CH₂C(O)CHC(CH₂)O* → CH₂C(O)CHC(CH)O* + H* on Rh(111) precovered with 3.0 I/nm², 1.01 nm² cell / harmonic transition-state theory on optB88-vdW//rev-vdW-DF2 (remark: the same calculation in rev-vdW-DF2 missed its lab check on clean surfaces' barriers) / log10 k_f(200 °C) in s⁻¹ 3.1 / log10 k_f(300 °C) in s⁻¹ 5.0 / log10 k_f(400 °C) in s⁻¹ 6.3 / log10 of the reverse rate constant in s⁻¹ at 300 °C, per site at unit coverages 7.2
CH₂C(CH)O* dissociation into CHCO* and CH₂* on Cu(111) / harmonic transition-state theory on RPBE//rev-vdW-DF2 / log10 k_f(200 °C) in s⁻¹ 7.1 / log10 k_f(300 °C) in s⁻¹ 8.4 / log10 k_f(400 °C) in s⁻¹ 9.3 / log10 of the reverse rate constant in s⁻¹ at 300 °C, per site at unit coverages 6.8
the reaction CH2CO* → CH2* + CO* on Ru(0001) / harmonic transition-state theory on rev-vdW-DF2 (remark: this method missed its lab check on barriers; no saddle, as the path falls straight to the products) / log10 k_f(200 °C) in s⁻¹ 10.0 / log10 k_f(300 °C) in s⁻¹ 10.6 / log10 k_f(400 °C) in s⁻¹ 11.1 / log10 of the reverse rate constant in s⁻¹ at 300 °C, per site at unit coverages 3.0 / log₁₀ of the surface reaction probability per collision from the gas phase at 300 °C 0.0
conversion of NH₃* and F* to NH₂* and HF* on the mixed Mo–N termination of β-Mo₂N(001) / harmonic transition-state theory on rev-vdW-DF2 (remark: this method missed its lab check on barriers; the program warned about an electronic state; a lower minimum lies just before the saddle) / log10 of the forward rate constant in site⁻¹ s⁻¹ at 200 °C and unit coverages -0.7 / log10 of the forward rate constant in site⁻¹ s⁻¹ at 300 °C and unit coverages 1.5 / log10 of the forward rate constant in site⁻¹ s⁻¹ at 400 °C and unit coverages 3.1
bond-breaking step that turns adsorbed Al(CH₃)₂BrCl into adsorbed Al(CH₃)₂Br plus chlorine adatom on Al/Sc-terminated Al₃Sc(111) / harmonic transition-state theory on rev-vdW-DF2 (remark: this method missed its lab check on barriers) / log10 k_f(200 °C) in s⁻¹ 10.5 / log10 k_f(300 °C) in s⁻¹ 10.8 / log10 k_f(400 °C) in s⁻¹ 11.0 / log10 of the reverse rate constant in s⁻¹ at 300 °C, per site at unit coverages 8.2
H-transfer step from adsorbed CHCCHC to the Ir(211) surface, CHCCHC* → CCHCC* + H* / harmonic transition-state theory on r2SCAN+rVV10//rev-vdW-DF2 (remark: the same calculation in rev-vdW-DF2 missed its lab check on barriers) / log10 k_f(200 °C) in s⁻¹ 3.3 / log10 k_f(300 °C) in s⁻¹ 5.1 / log10 k_f(400 °C) in s⁻¹ 6.4 / log10 of the reverse rate constant in s⁻¹ at 300 °C, per site at unit coverages 4.2
WF₆* + Si* → WF₅* + SiF* on W(110) / harmonic transition-state theory on r2SCAN+rVV10//rev-vdW-DF2 (remark: the same calculation in rev-vdW-DF2 missed its lab check on barriers; an adsorbed state has a lower form, perhaps behind a barrier) / log10 of the forward rate constant in site⁻¹ s⁻¹ at 200 °C and unit coverages 4.4 / log10 of the forward rate constant in site⁻¹ s⁻¹ at 300 °C and unit coverages 5.9 / log10 of the forward rate constant in site⁻¹ s⁻¹ at 400 °C and unit coverages 7.0
dissociation of adsorbed CpH into adsorbed Cp and H on Mo(110) / harmonic transition-state theory on r2SCAN+rVV10//rev-vdW-DF2 (remark: the same calculation in rev-vdW-DF2 missed its lab check on barriers) / log10 k_f(200 °C) in s⁻¹ 12.0 / log10 k_f(300 °C) in s⁻¹ 12.2 / log10 k_f(400 °C) in s⁻¹ 12.4 / log10 of the reverse rate constant in s⁻¹ at 300 °C, per site at unit coverages 4.7 / log₁₀ of the surface reaction probability per collision from the gas phase at 300 °C 0.0
the reaction CHNH2* → NH2* + CH* on Si-terminated NiSi2(111) / harmonic transition-state theory on rev-vdW-DF2 (remark: this method missed its lab check on barriers) / log10 k_f(200 °C) in s⁻¹ 1.3 / log10 k_f(300 °C) in s⁻¹ 3.2 / log10 k_f(400 °C) in s⁻¹ 4.6 / log10 of the reverse rate constant in s⁻¹ at 300 °C, per site at unit coverages -0.9
dissociation of adsorbed CH₃CH₂CH to adsorbed CH₃CH₂C and H on Sc/Si-terminated ScSi(010) (unit cell with c < a < b) / harmonic transition-state theory on RPBE//rev-vdW-DF2 (remark: the program warned about an electronic state) / log10 k_f(200 °C) in s⁻¹ 4.8 / log10 k_f(300 °C) in s⁻¹ 6.4 / log10 k_f(400 °C) in s⁻¹ 7.4 / log10 of the reverse rate constant in s⁻¹ at 300 °C, per site at unit coverages 4.0
reaction Ni(dmap)2* + O* → Ni(CH3N(CH3)CH2C(CH3)O)(dmap)* + OH* on Ni(111), dmap: 1-dimethylamino-2-propoxide / harmonic transition-state theory on RPBE//rev-vdW-DF2 / log10 of the forward rate constant in site⁻¹ s⁻¹ at 200 °C and unit coverages 0.7 / log10 of the forward rate constant in site⁻¹ s⁻¹ at 300 °C and unit coverages 3.0 / log10 of the forward rate constant in site⁻¹ s⁻¹ at 400 °C and unit coverages 4.7 / log10 of the reverse rate constant in s⁻¹ at 300 °C, per site at unit coverages 7.7
Mo–Cl bond scission of MoCl* to Mo* + Cl* over the Si termination of Mo₅Si₃(110) / harmonic transition-state theory on optB88-vdW//rev-vdW-DF2 (remark: the same calculation in rev-vdW-DF2 missed its lab check on barriers) / log10 k_f(200 °C) in s⁻¹ -3.6 / log10 k_f(300 °C) in s⁻¹ -0.8 / log10 k_f(400 °C) in s⁻¹ 1.1 / log10 of the reverse rate constant in s⁻¹ at 300 °C, per site at unit coverages 5.2
reaction SiCl* → Cl* + Si* on Ni/Si-terminated NiSi(010) (axes b < a < c) / harmonic transition-state theory on r2SCAN+rVV10//rev-vdW-DF2 (remark: the same calculation in rev-vdW-DF2 missed its lab check on barriers; the saddle is mainly another motion than the bond's breaking) / log10 k_f(200 °C) in s⁻¹ 6.7 / log10 k_f(300 °C) in s⁻¹ 7.7 / log10 k_f(400 °C) in s⁻¹ 8.4 / log10 of the reverse rate constant in s⁻¹ at 300 °C, per site at unit coverages 7.0
elementary step CH₃CH(O)CH₂N(CH₂)CH₂* → CH₃CH(O)CH₂NCH₂* + CH₂* on Ni-terminated δ-phase Ni₂Si(100) (b < a < c setting) / harmonic transition-state theory on r2SCAN+rVV10//rev-vdW-DF2 (remark: the same calculation in rev-vdW-DF2 missed its lab check on barriers) / log10 k_f(200 °C) in s⁻¹ 0.4 / log10 k_f(300 °C) in s⁻¹ 2.6 / log10 k_f(400 °C) in s⁻¹ 4.3 / log10 of the reverse rate constant in s⁻¹ at 300 °C, per site at unit coverages 2.5
the reaction CH3N(CH2)CH2* → CH3N(CH)CH2* + H* on Al-terminated RuAl(100) / harmonic transition-state theory on optB88-vdW//rev-vdW-DF2 (remark: the same calculation in rev-vdW-DF2 missed its lab check on barriers) / log10 k_f(200 °C) in s⁻¹ 2.3 / log10 k_f(300 °C) in s⁻¹ 4.3 / log10 k_f(400 °C) in s⁻¹ 5.8 / log10 of the reverse rate constant in s⁻¹ at 300 °C, per site at unit coverages 8.8
Ta(CH₃CH(CH₂)CH₃)I4* dissociation to TaI₄* and CH₃CH(CH₂)CH₃* on Al-terminated Al₃Ta(110) / harmonic transition-state theory on optB88-vdW//rev-vdW-DF2 (remark: the same calculation in rev-vdW-DF2 missed its lab check on barriers) / log10 k_f(200 °C) in s⁻¹ 11.1 / log10 k_f(300 °C) in s⁻¹ 11.4 / log10 k_f(400 °C) in s⁻¹ 11.6 / log10 of the reverse rate constant in s⁻¹ at 300 °C, per site at unit coverages 0.8
the reaction MoO2Cl2* → MoOCl2* + O* on Si-terminated tetragonal MoSi2(112) precovered with 7.3 O per nm², 1.24 nm² cell / harmonic transition-state theory on r2SCAN+rVV10//rev-vdW-DF2 (remark: the same calculation in rev-vdW-DF2 missed its lab check on clean surfaces' barriers; the surface itself rearranges; an adsorbed state may be short-lived; it may split as it lands; the layer has a lower arrangement that the search missed; may include a further rebuilding of the surface; only an estimate, as no saddle converged; may be too fast, as any rise to the separated fragments isn't counted) / log10 k_f(200 °C) in s⁻¹ 9.1 / log10 k_f(300 °C) in s⁻¹ 9.7 / log10 k_f(400 °C) in s⁻¹ 10.1
conversion of adsorbed TiCl₄ and adsorbed SiI₃ into adsorbed TiCl₃ and adsorbed SiClI₃ on Si-terminated C54-TiSi₂(111) / harmonic transition-state theory on rev-vdW-DF2 (remark: this method missed its lab check on barriers; further bonds break past the saddle) / log10 of the forward rate constant in site⁻¹ s⁻¹ at 200 °C and unit coverages 3.7 / log10 of the forward rate constant in site⁻¹ s⁻¹ at 300 °C and unit coverages 5.5 / log10 of the forward rate constant in site⁻¹ s⁻¹ at 400 °C and unit coverages 6.7 / log10 of the reverse rate constant in s⁻¹ at 300 °C, per site at unit coverages 13.1
c-[C(CHC)CHCHCHCH]* → CHCHC(CHC)CHCH* on Co(0001) / harmonic transition-state theory on RPBE//rev-vdW-DF2 / log10 k_f(200 °C) in s⁻¹ 2.7 / log10 k_f(300 °C) in s⁻¹ 4.4 / log10 k_f(400 °C) in s⁻¹ 5.7 / log10 of the reverse rate coefficient in s⁻¹ at 300 °C 8.9
surface reaction HfNCl₂(ads) + H(ads) → HfNCl(ads) + HCl(ads) on Hf/N-terminated HfN(100) / harmonic transition-state theory on RPBE//rev-vdW-DF2 (remark: the program warned about an electronic state; freeing the products takes more than this barrier; a much lower path may exist; only an estimate, as no saddle converged; a reactant or product has no intact minimum) / log10 of the forward rate constant in site⁻¹ s⁻¹ at 200 °C and unit coverages -19.8 / log10 of the forward rate constant in site⁻¹ s⁻¹ at 300 °C and unit coverages -14.0 / log10 of the forward rate constant in site⁻¹ s⁻¹ at 400 °C and unit coverages -9.9
the reaction cyclo[CH2CH2CH2CHCH]* → cyclo[CH2CH2CHCHCH]* + H* on Al/Rh-terminated RhAl(110) / harmonic transition-state theory on RPBE//rev-vdW-DF2 / log10 k_f(200 °C) in s⁻¹ 4.8 / log10 k_f(300 °C) in s⁻¹ 6.3 / log10 k_f(400 °C) in s⁻¹ 7.3 / log10 of the reverse rate constant in s⁻¹ at 300 °C, per site at unit coverages 7.2 / log₁₀ of the surface reaction probability per collision from the gas phase at 300 °C -11.2
CHCHCHCCH(a) → CHCHCH(a) + CHC(a) at the Si-terminated TaSi₂(101̄2) surface / harmonic transition-state theory on optB88-vdW//rev-vdW-DF2 (remark: the same calculation in rev-vdW-DF2 missed its lab check on barriers) / log10 k_f(200 °C) in s⁻¹ -0.3 / log10 k_f(300 °C) in s⁻¹ 2.1 / log10 k_f(400 °C) in s⁻¹ 3.8 / log10 of the reverse rate constant in s⁻¹ at 300 °C, per site at unit coverages -4.2
surface reaction CCHCHCC_ads → CHCC_ads + CHC_ads at the Al/Ni-terminated (110) surface of NiAl / harmonic transition-state theory on optB88-vdW//rev-vdW-DF2 (remark: the same calculation in rev-vdW-DF2 missed its lab check on barriers) / log10 k_f(200 °C) in s⁻¹ -3.6 / log10 k_f(300 °C) in s⁻¹ -0.7 / log10 k_f(400 °C) in s⁻¹ 1.4 / log10 of the reverse rate constant in s⁻¹ at 300 °C, per site at unit coverages 6.2
reaction CH₂CH(a) → C₂H₂(a) + H(a) on PtSi(011), Si termination, b < a < c axis convention / harmonic transition-state theory on r2SCAN+rVV10//rev-vdW-DF2 (remark: the same calculation in rev-vdW-DF2 missed its lab check on barriers) / log10 k_f(200 °C) in s⁻¹ -2.3 / log10 k_f(300 °C) in s⁻¹ 0.2 / log10 k_f(400 °C) in s⁻¹ 1.9 / log10 of the reverse rate constant in s⁻¹ at 300 °C, per site at unit coverages -1.4